Computed values

Crystal, Method, Minimum adsorbate–surface C–Mo distance [angstrom], Minimum adsorbate–surface O–Mo distance [angstrom], C–C bond length in the adsorbate [angstrom], max. C-O bond length (adsorbate) [angstrom]
CC(O)O adsorbed on the Mo(110) surface, rev-vdW-DF2, 2.07, 2.16, 1.43, 1.35